DFT results

ε-TeI4; BEEF-vdW; cell length a: 17.967 Å; lattice constant c: 12.519 Å [expt.: a = 16.12, c = 11.2 Å (tetragonal, X-ray diffraction)]
Ta4AlC3 (space group P63/mmc); MS2; enthalpy of formation: -0.57 eV per atom